- TlLuOS (space group P6_3mc, No. 186): r2SCAN+rVV10 mean atomic volume 20.4 Å3/atom
- ThFe2 (space group Fd-3m, No. 227): DFT (r2SCAN) formation energy 0.12 eV atom⁻¹
- Ba2VSi2O7I (space group P4bm, No. 100): r2SCAN+U K0 95 GPa
- MgIn2TeSe3 (space group R3m, No. 160): DFT (r2SCAN) mean atomic volume 29.4 Å3/atom